Simulation summary

Formula, Symmetry, Theory, Result
hexagonal Laves phase ZrOs2, -, DFT (PBE), density ρ 15.40 g/cm³; signed distance to the hull of all other phases (positive above) -27 meV/atom; E_coh 8.06 eV per atom; N(E_F) 0.85 per eV per atom
Mg3Fe9Ti4O24, P1, r2SCAN+U, highest magnetic moment on any atom 3.97 μB; magnetic polarization J 0.00 T; FM stabilisation energy against the most favourable competing order -29 meV per magnetic atom